Q: What does DFT-PBEsol give for NaSbS2 [C2/m]?
A: The E_onset (α = 10 μm⁻¹) is 2.155 eV, the reflectance R at λ = 589 nm is 38.43 %, the refractive index at 589 nm is 4.218, the k (589 nm) is 0.421, the refractive index at 193 nm is 0.693 and the k (193 nm) is 1.722.

Q: What does TASK give for c-BN?
A: The E_onset (α = 10 μm⁻¹) is 10.36 eV, the reflectance R at λ = 589 nm is 11.45 %, the refractive index at 589 nm is 2.023, the k (589 nm) is 0.000, the refractive index at 193 nm is 2.203 and the k (193 nm) is 0.000.
Experimentally, it has a refractive index of 2.12 (cubic).

Task: estimate the SG4 result for copper zinc zirconium selenide (Cu2ZnZrSe4) [#121].
Answer: E_onset (α = 10 μm⁻¹) 1.750 eV, reflectance R at λ = 589 nm 43.41 %, refractive index at 589 nm 4.286, k (589 nm) 1.534, refractive index at 193 nm 1.990 and k (193 nm) 1.652

Q: What does GW (G0W0@HSE06) give for BaSrPbS4 [P21/m]?
A: The E_onset (α = 10 μm⁻¹) is 3.323 eV, the reflectance R at λ = 589 nm is 16.21 %, the refractive index at 589 nm is 2.348, the k (589 nm) is 0.000, the refractive index at 193 nm is 2.678 and the k (193 nm) is 1.757.

Task: estimate the DFT (r2SCAN) result for Mg2AgGaSe3S [#8].
Answer: E_onset (α = 10 μm⁻¹) 3.115 eV, reflectance R at λ = 589 nm 19.91 %, refractive index at 589 nm 2.611, k (589 nm) 0.013, refractive index at 193 nm 2.518 and k (193 nm) 1.541

Task: estimate the r2SCAN+D3(BJ) result for Bi4SeTe5 [#10].
Answer: E_onset (α = 10 μm⁻¹) 1.357 eV, reflectance R at λ = 589 nm 61.89 %, refractive index at 589 nm 6.266, refractive index at 193 nm 1.095 and k (193 nm) 1.026

Task: estimate the DSH result for cadmium hafnium titanium oxide (Cd2HfTiO6) [#146].
Answer: E_onset (α = 10 μm⁻¹) 5.679 eV, reflectance R at λ = 589 nm 11.64 %, refractive index at 589 nm 2.036, k (589 nm) 0.000, refractive index at 193 nm 2.497 and k (193 nm) 1.173

Q: What does DFT-PBEsol give for Li2Ga2Se3S [#5]?
A: The E_onset (α = 10 μm⁻¹) is 2.986 eV, the reflectance R at λ = 589 nm is 22.59 %, the refractive index at 589 nm is 2.812, the k (589 nm) is 0.001, the refractive index at 193 nm is 2.125 and the k (193 nm) is 1.923.